{"formula": "ordered TaSe1.5S0.5", "sg": "P3m1", "xc": "PBE+D3(BJ)", "remark": "doubtful: the cell and its end members may not have kept one structure", "energy of mixing from TaSe2 and TaS2 in the P-3m1 structure [meV/atom]": 3.558}